amorphous Al₂O₃ with 7.2 OH/nm², band of the symmetric Al-O stretch of OH bonded to two Al (mixed with the skeletal bend at Al bonded to five O; one mode per cell), 1.1 nm² per periodic cell
functional: DFT-PBEsol
remark: one small patch, and a learned potential made the glass
d_avg of the bonds involved in the stretching mode: 1.839 angstrom